DFT results

| compound | space group | case | theory | remark | result |
|---|---|---|---|---|---|
| 1T-VS2 | P-3m1 | Sn substituting for V, 1 in 9 | PBEsol+DMFT | - | largest lasting moment of a d shell in the paramagnet 0.506 μB; largest instantaneous moment of a d shell 1.911 μB |
| Fe7Co | I4/mmm | Pt substitutional on Fe (site 1 of 3), site fraction 1/28 | PBEsol+DMFT | - | largest lasting moment of a d shell in the paramagnet 1.980 μB; largest instantaneous moment of a d shell 2.441 μB |
| TaMnGe | P-62m | (10-10) surface, 5.6 Å film | PBEsol+DMFT | - | largest lasting moment of a d shell in the paramagnet 2.412 μB; largest instantaneous moment of a d shell 2.927 μB |
| ScFe4P2 | P42/mnm | - | PBEsol+DMFT | - | largest lasting moment of a d shell in the paramagnet 0.480 μB; largest instantaneous moment of a d shell 1.787 μB; mass enhancement of the quasiparticles 1.605 |
| Cd2MnHgTe4 | Pmm2 | Bi substituting for Mn, 1 in 4 | PBEsol+DMFT | - | largest lasting moment of a d shell in the paramagnet 4.821 μB; largest instantaneous moment of a d shell 4.840 μB |
| antiperovskite Fe3ZnC | - | neutral Zn vacancy, 35 atoms per supercell | PBEsol+DMFT | - | largest lasting moment of a d shell in the paramagnet 1.442 μB; largest instantaneous moment of a d shell 2.149 μB |
| Sb4CuNiC2S4 | Cm | - | PBEsol+DMFT | - | largest lasting moment of a d shell in the paramagnet 0.258 μB; largest instantaneous moment of a d shell 1.113 μB; mass enhancement of the quasiparticles 1.249 |
| SrMoNiP2 | I-4m2 | neutral Sr vacancy, 25 atoms per supercell | PBEsol+DMFT | - | largest lasting moment of a d shell in the paramagnet 0.204 μB; largest instantaneous moment of a d shell 1.755 μB |
| HfTi2C(100) surface | Cmmm | film 4.6 angstroms in thickness | PBEsol+DMFT | - | largest lasting moment of a d shell in the paramagnet 0.176 μB; largest instantaneous moment of a d shell 1.578 μB; mass enhancement of the quasiparticles 1.125 |
| ZrMnPt2 | - | (100) surface slab, thickness ≈ 8 Å, Co substituted for the outermost Mn | PBEsol+DMFT | - | largest lasting moment of a d shell in the paramagnet 3.730 μB; largest instantaneous moment of a d shell 3.861 μB |
| Fe2Al(100) surface | I4/mmm | film 4.3 angstroms in thickness | PBEsol+DMFT | - | largest lasting moment of a d shell in the paramagnet 2.558 μB; largest instantaneous moment of a d shell 2.742 μB |
| Y2RuPt3Ga4 | P-4m2 | neutral Ga vacancy (site 1 of 3), 30 atoms per supercell | PBEsol+DMFT | - | largest lasting moment of a d shell in the paramagnet 0.061 μB; largest instantaneous moment of a d shell 1.470 μB |
| CrAs2 | Pnn2 | neutral O interstitial, 36 atoms per supercell | PBEsol+DMFT | - | largest lasting moment of a d shell in the paramagnet 2.762 μB; largest instantaneous moment of a d shell 3.100 μB |
| SrCoNi2 | R-3m | - | PBEsol+DMFT | - | largest lasting moment of a d shell in the paramagnet 1.206 μB; largest instantaneous moment of a d shell 1.680 μB; mass enhancement of the quasiparticles 3.647 |
| YFeF6(100) surface | C2/m | film 10.5 angstroms in thickness | PBEsol+DMFT | - | largest lasting moment of a d shell in the paramagnet 4.812 μB; largest instantaneous moment of a d shell 4.830 μB |
| La2FeGe4 | Amm2 | - | PBEsol+DMFT | - | largest lasting moment of a d shell in the paramagnet 0.978 μB; largest instantaneous moment of a d shell 1.909 μB |
| HfCrN | P4/nmm | (100) surface, 7.7 Å film | PBEsol+DMFT | - | largest lasting moment of a d shell in the paramagnet 1.912 μB; largest instantaneous moment of a d shell 2.773 μB; mass enhancement of the quasiparticles 2.440 |
| Ti8CO4 | P-4m2 | - | PBEsol+DMFT | - | largest lasting moment of a d shell in the paramagnet 0.183 μB; largest instantaneous moment of a d shell 1.615 μB |
| B2 TiCo | Pm-3m | - | PBEsol+DMFT | - | largest lasting moment of a d shell in the paramagnet 0.491 μB; largest instantaneous moment of a d shell 1.627 μB |
| MnCoPtGa(110) surface | F-43m | film 4.2 angstroms in thickness | PBEsol+DMFT | - | largest lasting moment of a d shell in the paramagnet 3.958 μB; largest instantaneous moment of a d shell 4.048 μB |
| Rb3CrH6(110) surface | Fm-3m | film 6.2 angstroms in thickness | PBEsol+DMFT | - | largest lasting moment of a d shell in the paramagnet 3.327 μB; largest instantaneous moment of a d shell 3.502 μB |
| HfMoSi4 | P4/mmm | (110) surface, 4.5 Å film | PBEsol+DMFT | - | largest lasting moment of a d shell in the paramagnet 0.134 μB; largest instantaneous moment of a d shell 1.738 μB; mass enhancement of the quasiparticles 1.042 |
| Fe2PdNi6 | - | (001) surface slab, thickness: approx. 7 Å, indexing: ordered cell, substitution: Co for outermost Ni | PBEsol+DMFT | - | largest lasting moment of a d shell in the paramagnet 2.517 μB; largest instantaneous moment of a d shell 2.744 μB |
| WFePd6 | P4/mmm | - | PBEsol+DMFT | - | largest lasting moment of a d shell in the paramagnet 2.946 μB; largest instantaneous moment of a d shell 3.017 μB |
| SrLaFeSnO6 | Pc | - | PBEsol+DMFT | not the ground state | largest lasting moment of a d shell in the paramagnet 4.697 μB; largest instantaneous moment of a d shell 4.726 μB |
| Sr2MnZnO2S2 | Cm | - | PBEsol+DMFT | - | largest lasting moment of a d shell in the paramagnet 4.767 μB; largest instantaneous moment of a d shell 4.792 μB |
| CaFeNiAs2 | - | (100) film, about 8 Å thick, with P for the outermost As | PBEsol+DMFT | - | largest lasting moment of a d shell in the paramagnet 1.194 μB; largest instantaneous moment of a d shell 2.022 μB; mass enhancement of the quasiparticles 2.175 |
| MnRh2In | P4/mmm | Cd substitutional on In, 1-in-8 doping, with -1% equibiaxial strain parallel to (001) | PBEsol+DMFT | - | largest lasting moment of a d shell in the paramagnet 3.874 μB; largest instantaneous moment of a d shell 3.994 μB |
| BaMn2Al9 | P6/mmm | Sn substituting for Al (2-fold site), 5.56% Sn | PBEsol+DMFT | - | largest lasting moment of a d shell in the paramagnet 1.071 μB; largest instantaneous moment of a d shell 2.086 μB |
| SnNb2MoS8 | P3m1 | - | PBEsol+DMFT | - | largest lasting moment of a d shell in the paramagnet 0.274 μB; largest instantaneous moment of a d shell 1.759 μB |
| A15 Fe | - | - | PBEsol+DMFT | - | largest lasting moment of a d shell in the paramagnet 1.863 μB; largest instantaneous moment of a d shell 2.411 μB |
| L12 FePt3 | Pm-3m | Pb substituting for Pt, 1 in 24 | PBEsol+DMFT | not the ground state | largest lasting moment of a d shell in the paramagnet 2.923 μB; largest instantaneous moment of a d shell 3.058 μB |